Computed values

* MgLaPd₄In₂(11-20) surface (#166), 9.1 Å film: DFT (LDA) DOS near E_F (about ±0.2 eV) 0.553 states/eV per atom
* Nb₁₀Ga₃Sn₃ (#1): r2SCAN+SOC DOS near E_F (about ±0.4 eV) 0.588 states/eV per atom
* TeP₂O₆ClF (#143): SevenNet-0+D3(BJ) (machine-learned potential) frequency of the highest optical mode at Γ in the computed cell 957.8 1/cm
* Al₄GaP₃As₂ (#8), neutral Ga-on-P antisite defect (site 3 of 3), 30-atom cell: AK13 calculated widest band gap in the vicinity of the Fermi level 1.735 eV, calculated energy of the lowest unoccupied state relative to the highest occupied state 0.000 eV